{"compound": "In2GaN3", "space_group": "P3m1", "system": "neutral H interstitial, 36-atom cell", "method": "DFT (LDA)", "calculated energy of the lowest unoccupied state relative to the highest occupied state [eV]": 0.000}
{"compound": "Sn4GeC3", "space_group": "P-43m", "system": "B substituting for Ge, 1 in 4", "method": "DFT (PBE)", "calculated energy of the lowest unoccupied state relative to the highest occupied state [eV]": 0.000}
{"compound": "Ga2TeSe", "system": "neutral Ga-on-Se antisite in a sheet, 36-atom cell", "method": "HSEsol", "remark": "doubtful: the step to a band edge, which was taken from another method's bands, may not hold here", "calculated energy of the lowest unoccupied state relative to the highest occupied state [eV]": 0.247}
{"compound": "Ga2Al2As3Sb", "space_group": "R3m", "system": "neutral Al vacancy (next to 1 As and 3 Sb), 32-atom cell", "method": "DFT (PBEsol)", "calculated energy of the lowest unoccupied state relative to the highest occupied state [eV]": 0.000}